Computed values

Mg₂Ag₄Zn (Cmmm); r²SCAN; imaginary part of the interband dielectric function at 0.5 eV 95; imaginary part of the interband dielectric function at 0.75 eV 70; imaginary part of the interband dielectric function at 1 eV 31; imaginary part of the interband dielectric function at 1.25 eV 19; imaginary part of the interband dielectric function at 1.5 eV 13; imaginary part of the interband dielectric function at 2 eV 6.5
Rb₂KCrF₆ (I4/m); r²SCAN+U; depth of the opposite-spin VBM below the overall VBM 2.34 eV; energy of the other spin channel's band edge above the conduction band minimum 0.86 eV
MgMnO₄ (C222₁); r²SCAN+U; average Bader charge of Mg 1.78 e; average Bader charge of Mn 2.06 e; average Bader charge of O -0.96 e
Sn₃(BF₄)F₅ (P2₁/c), 119Sn Mössbauer spectrum; r²SCAN+rVV10; average isomer shift relative to CaSnO₃ or SnO₂ 3.83 mm/s
MnRh₃Al₂ (P3̄m1); r²SCAN; volume 13.5 Å3/atom
La₂NiCuSi₄ (Amm2); r²SCAN; enthalpy of formation -0.75 eV/atom
NbNi₁₅Sb₄ (P4/mmm); r²SCAN; Nb–Ni nearest-neighbor distance 2.55 Å; d_NN(Ni–Ni) 2.55 Å; Ni–Sb nearest-neighbor distance 2.60 Å
TlPrIn₂I₆ (R3); r²SCAN+rVV10; volume 45.7 Å3/atom